First-principles data

Calculations on Li<sub>3</sub>CoAl (space group P4mm, tetragonal) with PBE yield a maximum local magnetic moment of 0.34 Bohr magnetons, a J<sub>s</sub> of 0.02 T, an unsigned degree of spin polarisation at E<sub>F</sub> of 0.0 % and an E(lowest non-FM order) − E(FM) of 0.0 meV per magnetic atom.

With r2SCAN, we obtain for CaGd2TlN (space group Imma) a maximum local magnetic moment of 6.96 Bohr magnetons, a J<sub>s</sub> of 0.00 T, an unsigned degree of spin polarisation at E<sub>F</sub> of 0.0 % and an E(lowest non-FM order) − E(FM) of -8 meV per magnetic atom.

With PBE, we obtain for CeCrTaO<sub>6</sub> (space group P-1, triclinic) a maximum local magnetic moment of 2.12 Bohr magnetons, a J<sub>s</sub> of 0.29 T and an E(lowest non-FM order) − E(FM) of 0.7 meV per magnetic atom.

With r2SCAN, we obtain for antiperovskite tetramanganese nitride (space group Pm-3m, cubic) a maximum local magnetic moment of 4.25 Bohr magnetons, a J<sub>s</sub> of 1.08 T, an unsigned degree of spin polarisation at E<sub>F</sub> of 19 % and an E(lowest non-FM order) − E(FM) of -172 meV per magnetic atom. Measurements on it find an ordered moment of 0.9 μB (for Mn, face-centre site) and a saturation magnetisation of 0.23 T (cubic, 298 K).

Calculations on SrThTi<sub>2</sub>O<sub>6</sub> (space group Pmc2<sub>1</sub>, orthorhombic) with r2SCAN+U yield a maximum local magnetic moment of 0.63 Bohr magnetons, a J<sub>s</sub> of 0.00 T and an E(lowest non-FM order) − E(FM) of -2 meV per magnetic atom.

With r2SCAN+U, we obtain for NbMoCl6 (space group C2) a maximum local magnetic moment of 2.08 Bohr magnetons and a J<sub>s</sub> of 0.06 T.

Calculations on CuAlF<sub>5</sub> (space group Pmmm, orthorhombic) with r2SCAN yield a maximum local magnetic moment of 0.75 Bohr magnetons, a J<sub>s</sub> of 0.00 T and an E(lowest non-FM order) − E(FM) of -82 meV per magnetic atom.

With r2SCAN, we obtain for Cs<sub>3</sub>Cr<sub>3</sub>Hg<sub>4</sub>Sb<sub>5</sub> (space group Amm2, orthorhombic) a maximum local magnetic moment of 3.05 Bohr magnetons, a J<sub>s</sub> of 0.00 T, an unsigned degree of spin polarisation at E<sub>F</sub> of 0.0 % and an E(lowest non-FM order) − E(FM) of -147 meV per magnetic atom.

Calculations on HgMn<sub>2</sub>O<sub>4</sub> (space group I4<sub>1</sub>/amd, tetragonal) with r2SCAN yield a maximum local magnetic moment of 3.25 Bohr magnetons, a J<sub>s</sub> of 0.00 T and an E(lowest non-FM order) − E(FM) of -56 meV per magnetic atom.

Calculations on CuFeF<sub>6</sub> (space group R-3, rhombohedral) with r2SCAN yield a maximum local magnetic moment of 3.82 Bohr magnetons, a J<sub>s</sub> of 0.36 T and an E(lowest non-FM order) − E(FM) of 88 meV per magnetic atom.

With r2SCAN+rVV10, we obtain for Rb<sub>2</sub>AgPdCl<sub>6</sub> (space group Fm-3m, cubic) (remark: the magnetic order is undecided) a maximum local magnetic moment of 0.35 Bohr magnetons, a J<sub>s</sub> of 0.03 T, an unsigned degree of spin polarisation at E<sub>F</sub> of 6 % and an E(lowest non-FM order) − E(FM) of -10 meV per magnetic atom.

Calculations on V<sub>2</sub>OBr<sub>4</sub> (space group C2/c, monoclinic) with r2SCAN+U+rVV10 yield a maximum local magnetic moment of 1.58 Bohr magnetons, a J<sub>s</sub> of 0.00 T and an E(lowest non-FM order) − E(FM) of -18 meV per magnetic atom.

With r2SCAN, we obtain for FeNbO<sub>4</sub> (ferric niobate) (space group Pnc2, orthorhombic) a maximum local magnetic moment of 3.86 Bohr magnetons, a J<sub>s</sub> of 0.00 T and an E(lowest non-FM order) − E(FM) of -104 meV per magnetic atom.

With r2SCAN+U, we obtain for KLiWCl<sub>6</sub> (space group Pmmm, orthorhombic) a maximum local magnetic moment of 1.23 Bohr magnetons, a J<sub>s</sub> of 0.00 T and an E(lowest non-FM order) − E(FM) of -43 meV per magnetic atom.

Calculations on Sr2FeTcO6 (space group I4/m) with r2SCAN+U yield a maximum local magnetic moment of 3.94 Bohr magnetons, a J<sub>s</sub> of 0.29 T, an unsigned degree of spin polarisation at E<sub>F</sub> of 100 % and an E(lowest non-FM order) − E(FM) of -150 meV per magnetic atom.

With r2SCAN, we obtain for pyrochlore Mn<sub>2</sub>In<sub>2</sub>O<sub>7</sub> a maximum local magnetic moment of 2.55 Bohr magnetons and a J<sub>s</sub> of 0.61 T.

Calculations on Rb<sub>2</sub>CoF<sub>6</sub> (space group Fm-3m, cubic) with r2SCAN+U yield a maximum local magnetic moment of 0.91 Bohr magnetons, a J<sub>s</sub> of 0.08 T and an E(lowest non-FM order) − E(FM) of 0.0 meV per magnetic atom.

Calculations on CoB (cobalt monoboride) (space group I4<sub>1</sub>/amd, tetragonal) with r2SCAN yield a maximum local magnetic moment of 0.34 Bohr magnetons and an unsigned degree of spin polarisation at E<sub>F</sub> of 26 %.

With r2SCAN, we obtain for Fe<sub>2</sub>GeSe<sub>5</sub> (space group C2, monoclinic) a maximum local magnetic moment of 3.38 Bohr magnetons, a J<sub>s</sub> of 0.00 T and an E(lowest non-FM order) − E(FM) of -416.8 meV per magnetic atom.

Calculations on Cu<sub>2</sub>CoI<sub>4</sub> (space group P-42m, tetragonal) with r2SCAN+U+rVV10 yield a maximum local magnetic moment of 2.54 Bohr magnetons, a J<sub>s</sub> of 0.00 T and an E(lowest non-FM order) − E(FM) of -8 meV per magnetic atom.

With r2SCAN+U, we obtain for Li<sub>2</sub>Mn<sub>2</sub>(SO<sub>4</sub>)<sub>3</sub> (space group I-4, tetragonal) a maximum local magnetic moment of 4.11 Bohr magnetons, a J<sub>s</sub> of 0.00 T and an E(lowest non-FM order) − E(FM) of -1 meV per magnetic atom.

Calculations on Eu<sub>2</sub>InC (space group P4/mmm, tetragonal) with r2SCAN yield a maximum local magnetic moment of 6.94 Bohr magnetons, a J<sub>s</sub> of 0.79 T, an unsigned degree of spin polarisation at E<sub>F</sub> of 9 % and an E(lowest non-FM order) − E(FM) of -9 meV per magnetic atom.

Calculations on CoCl<sub>2</sub> (cobaltous chloride) (space group I-42d, tetragonal) with r2SCAN+rVV10 yield a maximum local magnetic moment of 2.44 Bohr magnetons, a J<sub>s</sub> of 0.00 T and an E(lowest non-FM order) − E(FM) of -33 meV per magnetic atom. As measured, CoCl2 (rhombohedral, R-3m) has an ordered moment of 3.1 μB (for Co, neutron diffraction).

Calculations on Li<sub>2</sub>Co<sub>3</sub>S<sub>4</sub> (space group C2/c, monoclinic) with r2SCAN yield a maximum local magnetic moment of 2.22 Bohr magnetons, a J<sub>s</sub> of 0.00 T and an E(lowest non-FM order) − E(FM) of -133 meV per magnetic atom.